We ran G0W0@ωB97X-D3(BJ)//ωB97X-D3(BJ) on gaseous WHCl5 (name: pentachlorohydridotungsten) (remark: not checked against measurements) and found that its binding energy of occupied level 7 (counted from the highest, with levels of like energy grouped) is 14.7 eV, its binding energy of occupied level 8 (counted from the highest, with levels of like energy grouped) is 15.0 eV, its binding energy of occupied level 9 (counted from the highest, with levels of like energy grouped) is 15.5 eV, its binding energy of occupied level 10 (counted from the highest, with levels of like energy grouped) is 25.1 eV, its binding energy of occupied level 11 (counted from the highest, with levels of like energy grouped) is 25.6 eV and its binding energy of occupied level 12 (counted from the highest, with levels of like energy grouped) is 26.1 eV.
We ran G0W0@ωB97X-D3(BJ)//ωB97X-D3(BJ) on gaseous ZrF4(thf) (name: tetrafluoro(tetrahydrofuran)zirconium) (remark: not checked against measurements) and found that its binding energy of occupied level 7 (counted from the highest, with levels of like energy grouped) is 14.3 eV, its binding energy of occupied level 8 (counted from the highest, with levels of like energy grouped) is 15.0 eV, its binding energy of occupied level 9 (counted from the highest, with levels of like energy grouped) is 15.4 eV, its binding energy of occupied level 10 (counted from the highest, with levels of like energy grouped) is 15.5 eV, its binding energy of occupied level 11 (counted from the highest, with levels of like energy grouped) is 16.0 eV and its binding energy of occupied level 12 (counted from the highest, with levels of like energy grouped) is 16.3 eV.